In₅GaSe₆, ultrathin sheet; GGA-PBEsol (remark: doubtful: the cell and its end members may not have kept one structure); mixing enthalpy ΔH_mix with respect to InSe and GaSe in the same 2D structure: 6.157 meV per atom
WMoP3As [Cm], neutral W vacancy, 36-atom cell, from the pure elements; r²SCAN (remark: doubtful: it includes the strain energy of another functional's geometry); defect formation enthalpy ΔHf: 2.1 eV
C40 NbSi₂ [P6₂22], (0001) slab, 6.6-Å-thick slab; r²SCAN; average nearest-neighbor distance: 2.582 angstrom; vertical distance between the film's topmost and bottommost nuclei: 4.451 angstrom; separation of the closest pair of atoms: 2.562 angstrom
CaNiPI [R3m], ultrathin sheet, 1 monolayer; GGA-PBE (remark: doubtful: it includes the strain energy of another functional's geometry); E_form: -0.8 eV atom⁻¹
B3 AlP, (110) slab, 9.7-Å-thick slab; GGA-PBE; E_vac − E_VBM: 5.7 eV
cubic SrTiO₃ [Pm-3m], neutral Ti vacancy, relative to the pure elements, supercell of 35 atoms; PET-OMat-S (machine-learned potential); defect formation enthalpy ΔHf: 14.5 eV
Cd₄Mg₂S₃Se₃ [P-3m1], I incorporated on the S sublattice (next to 6 Mg), 1-in-9 replacement; PBE+D2 (remark: doubtful: it includes the strain energy of another functional's geometry); ΔE_sub: 0.6 eV
BN [Fmm2], neutral B vacancy, periodic cell with 24 atoms; rev-vdW-DF2; average outward movement of the atoms coordinating the defect site: 0.074 angstrom; largest atomic shift in the host crystal: 0.083 angstrom